Computed values

Ir3Zn2 in R-3m by PET-OMAD-S (machine-learned potential) => volume per atom 14 Å^3/atom
BiNbO4 in Cmc2_1, (110) surface plane, 3.8 Å thick film by HLE17 => VBM depth below vacuum 8.4 eV
Ca2LaZn3 in P4/mmm by r²SCAN+SOC => DOS within ~0.2 eV of E_F 0.756 states/eV per atom
Ba2In2O5 in C2/m by hybrid DFT (HSE06) => lattice parameter along the a axis 11.88 angstrom, cell parameter along the b axis 4.311 angstrom, lattice parameter c 6.371 angstrom, calculated density 6.266 g/cm^3, mean nearest-neighbour distance 2.194 angstrom, conventional unit-cell parameter β 108.3 deg
Ca2Ni3O8 in C2/m, (110) surface, 5.0 Å film by DFT-LDA => VBM depth below vacuum 5.2 eV
CsKSeF6 in P312, neutral Cs interstitial, 27-atom cell by MGGAC => total magnetization of the cell 1 μ_B, max. atomic spin moment m_s 0.194 μ_B
MnPd2O6 in P-31m, atomically thin sheet, N = 2 layers by DFT (r2SCAN) => electron affinity (EA) 6.6 eV
Ca2MnI6 in R-3, sheet, 1 layer by rVV10 => energy of cleavage 0.2 J m⁻²
Au3Cu7 in C2/m, (100) surface plane, 19.9 Å thick film by HSEsol => DOS within ~0.2 eV of E_F 0.198 states/eV per atom
RbCuF3 in P4/mbm, point defect Rb_i⁰, vs. pure elements, 30 atoms/cell by SevenNet-0 (machine-learned potential) => ΔE_f 0.1 eV
Fe2PdPt5 in I4/mmm by DFT (PBEsol) (remark: not the ground state) => volume per atom 14 Å^3/atom
Cd3Zn5Te8 in Pmm2, point defect Cd_Zn⁰ (site 1 of 4), 32-atom supercell by DD-RSH-CAM => calculated largest energy gap near the Fermi level 2.215 eV, calculated energy gap between occupied and unoccupied states 2.215 eV
Pt2InGa3 in Pn-3m by DFT (r2SCAN) => E_mix (ref. PtIn2 and PtGa2, both Fm-3m) 54.94 meV/atom
W3MoS2Se6 in P-6m2, neutral S interstitial, 36-atom cell by r²SCAN+rVV10 => maximum host-atom displacement 1.505 angstrom
AsNbO4 in Pc, point defect P_O (site 3 of 4), 1/16 substitution by hybrid DFT (HSE06) => calculated largest energy gap near the Fermi level 1.712 eV, calculated energy gap between occupied and unoccupied states 1.712 eV, total magnetization of the cell 1 μ_B, max. atomic spin moment m_s 0.490 μ_B
MgNi2Cu3 in R-3m, (0001) surface plane, 12.5 Å thick film by DFT-LDA (remark: doubtful) => DOS within ~0.2 eV of E_F 0.722 states/eV per atom
Cu2HgSiS2Se2 in Fmm2, point defect Fe_Si, 1/4 substitution by DFT (PBEsol) => substitution energy 1.1 eV
Na2PbCdCl6 in R3, point defect V_Na⁰ (site 1 of 2), 30-atom supercell by DFT (PBEsol) (remark: doubtful) => total magnetization of the cell 0.327 μ_B, max. atomic spin moment m_s 0.037 μ_B
IrNiO4 in P2/c, (001) surface plane, 10.0 Å thick film by DFT (r2SCAN) => net magnetic moment μ 0.2 Bohr magnetons per atom
KFeAs in P4/nmm by SCAN+rVV10 => DOS within ~0.2 eV of E_F 0.600 states/eV per atom, near-E_F spin polarization -2.49 %, max. atomic spin moment m_s 2.016 μ_B
Sc4NiCu2Ga in R-3m, (11-20) surface plane, 11.4 Å thick film by hybrid DFT (HSE06) => vacuum work function 3.6 eV
RbK3Cu2As2 in Pm, point defect Zn_Cu, 1/8 substitution by DFT (r2SCAN) (remark: doubtful) => total magnetization of the cell 0.000 μ_B, max. atomic spin moment m_s 0.000 μ_B
Mo2Ge3 in C2/m by DFT (PBEsol) (remark: without LO-TO splitting) => maximum zone-center phonon frequency (no LO-TO splitting) 281 1/cm
WNi3 in P6_3/mmc, (0001) surface plane, 8.4 Å thick film by DFT (PBEsol) => vacuum work function 5.2 eV